## cubic FePtSc2 (Fm-3m, cubic), neutral Sc monovacancy (VSc), supercell of 32 atoms
r2SCAN results
mean outward displacement of first-shell atoms from the defect site: 0.030 Å
largest atomic shift in the host crystal: 0.102 Å

## monoclinic ordered Cd0.4Zn0.6S0.2Se0.8 (C2, monoclinic), neutral Zn on the Cd site (ZnCd), supercell of 40 atoms
HSE06 results
mean outward displacement of first-shell atoms from the defect site: -0.148 Å
largest atomic shift in the host crystal: 0.156 Å

## CdHgZn2Te4 (Pmm2), neutral Zn-on-Cd antisite, 32-atom cell
r2SCAN results
mean outward displacement of first-shell atoms from the defect site: -0.144 Å
largest atomic shift in the host crystal: 0.145 Å

## K2YBiS4 (P2/m), neutral Y vacancy, 32-atom cell
r2SCAN results
mean outward displacement of first-shell atoms from the defect site: 0.207 Å
largest atomic shift in the host crystal: 0.275 Å

## tetragonal Rh5TiZn2 (I4/mmm, tetragonal), neutral Ti on the Zn site (TiZn), supercell of 32 atoms
r2SCAN results
mean outward displacement of first-shell atoms from the defect site: -0.001 Å
largest atomic shift in the host crystal: 0.038 Å

## tetragonal AcN4VZn2 (I-42m, tetragonal), neutral vanadium on the Ac site, supercell of 32 atoms
r2SCAN results
mean outward displacement of first-shell atoms from the defect site: -0.260 Å
largest atomic shift in the host crystal: 0.991 Å

## Al5P4As (Cm), neutral As-on-P antisite (site 1 of 4), 50-atom cell
HSE06 results
mean outward displacement of first-shell atoms from the defect site: 0.061 Å
largest atomic shift in the host crystal: 0.063 Å

## tetragonal CoRuSc4 (I422, tetragonal), neutral Sc on the Co site (ScCo), supercell of 24 atoms
r2SCAN results
mean outward displacement of first-shell atoms from the defect site: 0.155 Å
largest atomic shift in the host crystal: 0.222 Å

## orthorhombic PdPtRuTa (Pmmm, orthorhombic), neutral Pd on the Pt site (PdPt), supercell of 32 atoms
r2SCAN results
mean outward displacement of first-shell atoms from the defect site: -0.001 Å
largest atomic shift in the host crystal: 0.011 Å

## rhombohedral ordered GaP0.625As0.375 (R3m, rhombohedral), neutral P monovacancy (VP) (site 4 of 5), supercell of 48 atoms
r2SCAN results
mean outward displacement of first-shell atoms from the defect site: -0.145 Å
largest atomic shift in the host crystal: 0.452 Å

## rhombohedral MnS6TiZr2 (R3, rhombohedral), neutral Mn on the Zr site (MnZr) (site 1 of 2), supercell of 30 atoms
PBEsol results
mean outward displacement of first-shell atoms from the defect site: -0.081 Å
largest atomic shift in the host crystal: 0.126 Å

## Ga3P2As (C222), neutral P vacancy (site 2 of 3), 24-atom cell
r2SCAN results
mean outward displacement of first-shell atoms from the defect site: -0.151 Å
largest atomic shift in the host crystal: 0.264 Å

## tetragonal B2Co2La (I4/mmm, tetragonal), neutral La monovacancy (VLa), supercell of 25 atoms
r2SCAN results
mean outward displacement of first-shell atoms from the defect site: -0.016 Å
largest atomic shift in the host crystal: 0.245 Å

## CdZn3S3Se (Cm), neutral S-on-Se antisite, 32-atom cell
HSE06 results
mean outward displacement of first-shell atoms from the defect site: -0.076 Å
largest atomic shift in the host crystal: 0.100 Å

## trigonal ordered Ga0.5Al0.5Te0.125Se0.875 (P3m1, trigonal), neutral Ga monovacancy (VGa) (site 1 of 4), supercell of 48 atoms
r2SCAN+D3(BJ) results
mean outward displacement of first-shell atoms from the defect site: -0.642 Å
largest atomic shift in the host crystal: 2.288 Å

## monoclinic FFeO3Te (P2_1/c, monoclinic), neutral O monovacancy (VO) (site 1 of 3), supercell of 48 atoms
r2SCAN results
remark: not the ground state
mean outward displacement of first-shell atoms from the defect site: 0.097 Å
largest atomic shift in the host crystal: 0.238 Å

## cubic nickel monoxide, neutral Ni monovacancy (VNi), supercell of 32 atoms
r2SCAN results
remark: not the ground state
mean outward displacement of first-shell atoms from the defect site: 0.179 Å
largest atomic shift in the host crystal: 0.179 Å

## monoclinic AsBa4Se2 (P2_1/m, monoclinic), neutral Se on the As site (SeAs), supercell of 28 atoms
r2SCAN results
mean outward displacement of first-shell atoms from the defect site: 0.035 Å
largest atomic shift in the host crystal: 0.293 Å

## ZrNbSe2Te2 (P2/m), neutral Te vacancy, 24-atom cell
r2SCAN+D3(BJ) results
mean outward displacement of first-shell atoms from the defect site: 0.332 Å
largest atomic shift in the host crystal: 0.492 Å

## GeSH2 (Cm), neutral S-on-Ge antisite, 36-atom cell
r2SCAN+rVV10 results
mean outward displacement of first-shell atoms from the defect site: 0.042 Å
largest atomic shift in the host crystal: 0.249 Å

## triclinic ordered In0.75Ga0.25Se (P1, triclinic), neutral In on the Ga site (InGa) (site 1 of 2), supercell of 32 atoms
r2SCAN+D3(BJ) results
mean outward displacement of first-shell atoms from the defect site: 0.141 Å
largest atomic shift in the host crystal: 0.183 Å

## trigonal C6Si4TaTi (P3m1, trigonal), neutral C monovacancy (VC) (site 4 of 6), supercell of 48 atoms
r2SCAN results
mean outward displacement of first-shell atoms from the defect site: -0.030 Å
largest atomic shift in the host crystal: 0.258 Å

## tetragonal CuMnSe2Tl (I-4m2, tetragonal), neutral Mn on the Cu site (MnCu), supercell of 25 atoms
r2SCAN results
remark: not the ground state
mean outward displacement of first-shell atoms from the defect site: 0.070 Å
largest atomic shift in the host crystal: 0.103 Å

## tetragonal B2Fe2N3Y3 (I4/mmm, tetragonal), neutral Fe monovacancy (VFe), supercell of 50 atoms
r2SCAN results
mean outward displacement of first-shell atoms from the defect site: 0.109 Å
largest atomic shift in the host crystal: 0.131 Å

## hexagonal Ag4PdSr (P-6m2, hexagonal), neutral Ag on the Pd site (AgPd), supercell of 36 atoms
r2SCAN results
mean outward displacement of first-shell atoms from the defect site: 0.024 Å
largest atomic shift in the host crystal: 0.096 Å

## cubic silver(III) fluoride (AgF3) (Im-3, cubic), neutral F monovacancy (VF), supercell of 32 atoms
r2SCAN results
mean outward displacement of first-shell atoms from the defect site: -0.035 Å
largest atomic shift in the host crystal: 0.248 Å

## trigonal ordered Cd0.5Hg0.5S0.25Te0.75 (P3m1, trigonal), neutral Hg monovacancy (VHg) (next to 3 S and 1 Te), supercell of 32 atoms
r2SCAN results
mean outward displacement of first-shell atoms from the defect site: -0.044 Å
largest atomic shift in the host crystal: 1.231 Å

## GeSi5N8 (I-4), neutral Si vacancy (site 1 of 2), 28-atom cell
HSE06 results
mean outward displacement of first-shell atoms from the defect site: 0.124 Å
largest atomic shift in the host crystal: 0.190 Å

## RbInP (C2/m), neutral P vacancy, 36-atom cell
r2SCAN results
mean outward displacement of first-shell atoms from the defect site: -0.175 Å
largest atomic shift in the host crystal: 0.256 Å

## trigonal Si6Ti9V (P312, trigonal), neutral Ti monovacancy (v_Ti) (site 1 of 4), supercell of 32 atoms
r2SCAN results
mean outward displacement of first-shell atoms from the defect site: -0.059 Å
largest atomic shift in the host crystal: 0.131 Å

## trigonal C3TaTiV (P3m1, trigonal), neutral C monovacancy (v_C) (next to 3 Ta and 3 Ti), supercell of 24 atoms
r2SCAN results
mean outward displacement of first-shell atoms from the defect site: 0.055 Å
largest atomic shift in the host crystal: 0.067 Å

## monoclinic ordered Sn0.1875Ge0.8125 (Cm, monoclinic), neutral Sn monovacancy (VSn) (site 1 of 3), supercell of 48 atoms
r2SCAN results
mean outward displacement of first-shell atoms from the defect site: -0.520 Å
largest atomic shift in the host crystal: 0.593 Å